Ba2Ga3Al4Ge (space group P-4m2) / DFT (r2SCAN) / NN Ga–Al separation: 2.64 angstrom / NN Al–Ge separation: 2.66 angstrom / NN Ba–Ga separation: 3.51 angstrom